Simulation summary

PW91 run on 3C-SiC in F-43m, at 5 GPa finished: calculated direct gap Eg,dir = 4.581 eV [observed: SiC (3C, F-43m) at ambient pressure: smallest direct gap = 6.0 eV (298 K)]
PBE+D3(BJ) run on AlB2N3 in P63/mmc, 1.5 GPa finished: calculated direct gap Eg,dir = 2.186 eV
HSE06 run on ordered WSe0.5Te1.5 in P3m1 finished: calculated direct gap Eg,dir = 1.364 eV
HSE06+D3(BJ) run on ordered Hf0.5Zr0.5O2 in P-4m2, biaxially strained by +2.4% in the (001) plane, cell otherwise fixed finished: calculated direct gap Eg,dir = 5.678 eV